Computed values

| formula | case | functional | remark | W 4f7/2 binding energy (referenced to the Fermi level, calibrated to one measured line) [eV] | W 4f7/2 binding energy shift relative to the substrate peak [eV] | initial-state contribution to the W 4f7/2 core-level shift relative to the substrate peak [eV] | final-state contribution to the W 4f7/2 core-level shift relative to the substrate peak [eV] |
|---|---|---|---|---|---|---|---|
| clean W(110) surface | surface W atom (bonded to H and 10 W, and to Se of the adsorbate; 0.1 Å above the adsorbate-free surface's top heavy atom) beside reacted H2Se (split into Se (on W) and 2 × H (on W)), 0.88 nm⁻² coverage | r²SCAN ΔSCF on r²SCAN+rVV10 geometries | its lab check passed, but had no case like this; other products may be lower | 31.41 | 0.02 | 0.21 | -0.19 |